crystal, symmetry, functional, bulk modulus [GPa]
Re2S3Se, P3m1, PBE+D3(BJ), 50
Rh2As, Fm-3m, r²SCAN, 211